amorphous TiO₂ surface bearing 4.1 OH groups per nm², tetrakis(dimethylamido)titanium adsorbed on a full inhibitor layer of bis(dimethylamino)dimethylsilane (bound by SiMe2(NMe2)2 + H* → SiC4H12N* + C2H7N; 2.0 per nm²), less one molecule per cell,, lateral cell area: 1.46 nm²; transition-state theory on rev-vdW-DF2//r2SCAN+rVV10 (remark: not checked against measurements; one patch of a glass that a learned potential made; with estimated vibrations); log10 of the rate constant of molecular desorption in s⁻¹ (150 °C) 12.0
amorphous SiO₂ with a methylated surface, used as a model of SiOCH, having 2.8 Si-CH₃ and 1.4 OH per square nanometer, Si3H8 adsorbed, lateral cell area: 1.45 nm²; transition-state theory on optB88-vdW//r2SCAN+rVV10 (remark: not checked against measurements; one patch of a glass that a learned potential made; the slab may have a lower form); log10 of the rate constant of molecular desorption in s⁻¹ (150 °C) 9.5; log10 of the rate constant of molecular desorption in s⁻¹ (250 °C) 10.9; log10 of the rate constant of molecular desorption in s⁻¹ (350 °C) 11.8; log10 of the rate constant of molecular desorption in s⁻¹ (450 °C) 12.5
bare W(110) slab, bis(cyclopentadienyl)dimethylhafnium adsorbed on a full inhibitor layer of ethanol (bound by EtOH → C2H5O* + ½ H2; 6.7 per nm²), lateral cell area: 1.48 nm²; transition-state theory on rev-vdW-DF2//r2SCAN+rVV10 (remark: not checked against measurements; with estimated vibrations); log10 of the rate constant of molecular desorption in s⁻¹ (150 °C) 12.7
amorphous HfO₂ surface bearing 6.7 OH groups per nm², (cyclopentadienyl)tris(dimethylamido)hafnium adsorbed on a full inhibitor layer of butyl(dimethylamino)dimethylsilane (bound by SiMe2(nBu)(NMe2) + H* → SiC6H15* + C2H7N; 2.5 per nm²), lateral cell area: 1.19 nm²; transition-state theory on rev-vdW-DF2//r2SCAN+rVV10 (remark: not checked against measurements; one patch of a glass that a learned potential made; with estimated vibrations); log10 of the rate constant of molecular desorption in s⁻¹ (150 °C) 12.1
Cu₂O(100) with a bridging OH density of 5.6 nm⁻², as a model of the native oxide on Cu, H2O adsorbed on a full inhibitor layer of aniline (bound by aniline + OH* → C6H6N* + H2O; 4.2 per nm²), lateral cell area: 1.43 nm²; transition-state theory on rev-vdW-DF2//r2SCAN+rVV10 (remark: r2SCAN+rVV10 missed its lab check on layers' densities and losses); log10 of the rate constant of molecular desorption in s⁻¹ (150 °C) 12.4
amorphous Si₃N₄, surface groups: 4.3 NH₂/nm² + 4.3 NH/nm², MoO2Cl2 adsorbed on a full inhibitor layer of pinacolborane (bound by HBpin + H* → BC6H12O2* + H2; 1.7 per nm²), lateral cell area: 1.16 nm²; transition-state theory on rev-vdW-DF2//r2SCAN+rVV10 (remark: not checked against measurements; one patch of a glass that a learned potential made; the slab has a lower form; with estimated vibrations); log10 of the rate constant of molecular desorption in s⁻¹ (250 °C) 12.5
hydroxylated monoclinic ZrO₂(1̄11) facet bearing 4.5 bridging OH groups per square nanometer, H2 adsorbed on a full inhibitor layer of butylphosphonic acid (bound by BuPO3H2 + OH* → PC4H10O3* + H2O; 4.5 per nm²), lateral cell area: 1.33 nm²; transition-state theory on HSE06-D3(BJ)//r2SCAN+rVV10 (remark: r2SCAN+rVV10 missed its lab check on layers' densities and losses; the reference surface relaxed to a lower form); log10 of the rate constant of molecular desorption in s⁻¹ (150 °C) 11.8; log10 of the rate constant of molecular desorption in s⁻¹ (250 °C) 11.8; log10 of the rate constant of molecular desorption in s⁻¹ (350 °C) 11.7; log10 of the rate constant of molecular desorption in s⁻¹ (450 °C) 11.7
Cl/Si(100)-(2×1) at one Cl per dimer atom, SiCl4 adsorbed, lateral cell area: 1.18 nm²; transition-state theory on HSE06-D3(BJ)//r2SCAN+rVV10 (remark: not checked against measurements); log10 of the rate constant of molecular desorption in s⁻¹ (150 °C) 12.7
bare Pt(111) slab, MoOF4 adsorbed, lateral cell area: 1.07 nm²; transition-state theory on rev-vdW-DF2//r2SCAN+rVV10 (remark: this method missed its lab check on desorption; its electronic state is in doubt); log10 of the rate constant of molecular desorption in s⁻¹ (150 °C) 12.6
amorphous Al₂O₃ surface bearing 7.2 OH groups per nm², MoCl5 adsorbed on a full inhibitor layer of 1-octanethiol (bound by OctSH + OH* → C8H17S* + H2O; 4.5 per nm²), lateral cell area: 1.11 nm²; transition-state theory on r2SCAN+rVV10 (remark: not checked against measurements; one patch of a glass that a learned potential made; the slab has a lower form; with estimated vibrations); log10 of the rate constant of molecular desorption in s⁻¹ (250 °C) 12.9
bare Ru(0001) slab, tetrakis(dimethylamido)hafnium adsorbed on a full inhibitor layer of trimethoxy(propyl)silane (bound by Si(nPr)(OMe)3 → SiC6H15O3* + ½ H2; 1.9 per nm²), lateral cell area: 1.57 nm²; transition-state theory on rev-vdW-DF2//r2SCAN+rVV10 (remark: not checked against measurements; with estimated vibrations); log10 of the rate constant of molecular desorption in s⁻¹ (150 °C) 12.8
amorphous InGaZnO₄ surface bearing 6.9 OH groups per nm², HfCl4 adsorbed on a full inhibitor layer of (dimethylamino)trimethylsilane (bound by SiMe3(NMe2) + H* → SiC3H9* + C2H7N; 3.4 per nm²), lateral cell area: 1.16 nm²; transition-state theory on ωB97M-V//r2SCAN+rVV10 (remark: not checked against measurements; one patch of a glass that a learned potential made; the slab has a lower form; with estimated vibrations); log10 of the rate constant of molecular desorption in s⁻¹ (150 °C) 12.7
amorphous Ta₂O₅ surface bearing 4.7 OH groups per nm², inhibitor layer of pyridine (bound by pyridine → pyridine*), A = 1.27 nm², θ = 0.8 molecules nm⁻²; transition-state theory on rev-vdW-DF2//r2SCAN+rVV10 (remark: r2SCAN+rVV10 missed its lab check on layers' densities and losses; one patch of a glass that a learned potential made; the slab has a lower form); log10 of the rate constant of molecular desorption in s⁻¹ (150 °C) 2.0; log10 of the rate constant of molecular desorption in s⁻¹ (250 °C) 4.9; log10 of the rate constant of molecular desorption in s⁻¹ (350 °C) 6.8; log10 of the rate constant of molecular desorption in s⁻¹ (450 °C) 8.2
bare Mo(110) slab, Mo(CO)6 adsorbed on a full inhibitor layer of pyrrole (bound by pyrrole → C4H4N* + ½ H2; 4.6 per nm²), less one molecule per cell,, lateral cell area: 1.54 nm²; transition-state theory on optB88-vdW//r2SCAN+rVV10 (remark: not checked against measurements; with estimated vibrations); log10 of the rate constant of molecular desorption in s⁻¹ (150 °C) 12.5
H-passivated 4H-SiC(0001) with one H atom per top-layer Si, bis(cyclopentadienyl)ruthenium adsorbed, lateral cell area: 0.98 nm²; transition-state theory on HSE06-D3(BJ)//r2SCAN+rVV10 (remark: not checked against measurements; on the hexagonally stacked one of this polytype's two terraces); log10 of the rate constant of molecular desorption in s⁻¹ (150 °C) 10.9; log10 of the rate constant of molecular desorption in s⁻¹ (250 °C) 11.9; log10 of the rate constant of molecular desorption in s⁻¹ (350 °C) 12.6; log10 of the rate constant of molecular desorption in s⁻¹ (450 °C) 13.0
bare Cu(111) slab, bis(cyclopentadienyl)ruthenium adsorbed on a full inhibitor layer of butylphosphonic acid (bound by BuPO3H2 → PC4H10O3* + ½ H2; 5.4 per nm²), lateral cell area: 1.48 nm²; transition-state theory on r2SCAN+rVV10 (remark: not checked against measurements; with estimated vibrations); log10 of the rate constant of molecular desorption in s⁻¹ (150 °C) 12.2
disordered RuO2 layer on Ru(0001), with 3.8 OH per nm² (a model of ruthenium's native oxide), HfCl4 adsorbed on a full inhibitor layer of aniline (bound by aniline + OH* → C6H6N* + H2O; 3.8 per nm²), 1.57 nm² cell; transition-state theory on optB88-vdW//r2SCAN+rVV10 (remark: not checked against measurements; its electronic state is in doubt; one patch of a glass that a learned potential made; with estimated vibrations); log10 of the rate constant of molecular desorption in s⁻¹ (150 °C) 12.9
clean (100) surface of TiN, tetrakis(dimethylamido)hafnium adsorbed on a full inhibitor layer of ethanol (bound by EtOH → C2H5O* + ½ H2; 6.7 per nm²), less one molecule per cell,, lateral cell area: 1.78 nm²; transition-state theory on optB88-vdW//r2SCAN+rVV10 (remark: not checked against measurements; with estimated vibrations); log10 of the rate constant of molecular desorption in s⁻¹ (150 °C) 9.7; log10 of the rate constant of molecular desorption in s⁻¹ (250 °C) 11.5; log10 of the rate constant of molecular desorption in s⁻¹ (350 °C) 12.7